Computed values

Cu2ICl in I-42d, element: Cu; r²SCAN+rVV10; main component V_zz of the copper EFG tensor -0.97 10²¹ V/m²; EFG asymmetry parameter η at Cu 0.23; magnitude of the electric quadrupole coupling constant of the ⁶³Cu nucleus 5.18 MHz; quadrupole resonance frequency ν_NQR of ⁶³Cu 2.61 MHz